{"formula": "α-cristobalite SiO₂(101) with 4.9 single Si-OH groups per nm²", "case": "reaction O-Hf(C5H5)(NMe2)2* + O3 → O-Hf(NMe2)2(C5H5O3)* (oxidant's insertion; following O-H* + HfCp(NMe2)3 → O-Hf(C5H5)(NMe2)2* + HNMe2; the grafted Hf is bonded to one O of the surface), 1.63 nm² cell", "xc": "r2SCAN+rVV10", "remark": "not checked against measurements", "ΔE_rxn from the separated reactants to the product [eV]": -0.84, "energy of the product at the best site found, relative to the separated reactants [eV]": -1.06}